Calculations on rhombohedral H6 K2 S6 Sn1 (space group R-3, rhombohedral) with r2SCAN+rVV10 yield a closest H–S contact distance of 1.35 Å, a closest Sn–S contact distance of 2.55 Å and a closest K–S contact distance of 3.24 Å. Calculations on orthorhombic Cu2 Ge1 Te3 (space group Imm2, orthorhombic) with r2SCAN+rVV10 yield a closest Cu–Te contact distance of 2.54 Å and a closest Ge–Te contact distance of 2.60 Å.